Calculated properties

With r2SCAN+D3(BJ)-ATM, we obtain for CdHg2BeTe4 (No. 82) an electron effective mass of 0.08 electron masses.
With rMGGAC, we obtain for As4O2Se3S (No. 1) an electron effective mass of 0.25 electron masses.
With GGA-PBEsol, we obtain for GaBr2I (No. 194) an electron effective mass of 0.50 electron masses.
With r²SCAN, we obtain for Rb2YbCl4 (No. 139) an electron effective mass of 0.43 electron masses.
Calculations on InAl5As3P3 (No. 156) with r²SCAN yield an electron effective mass of 0.33 electron masses.
Calculations on ordered Cd0.8Zn0.2S (No. 119) with r²SCAN yield an electron effective mass of 0.16 electron masses.
Calculations on MgSiPAs (I212121) with GGA-PBEsol yield an electron effective mass of 0.34 electron masses.
Calculations on half-Heusler NbIrGe (F-43m) with AK13 yield an electron effective mass of 0.25 electron masses.